{"compound": "Na₃Y₄AgSe₆S₂", "space_group": "R3̄m, #166", "method": "HSE06", "calculated bandgap [eV]": 2.7}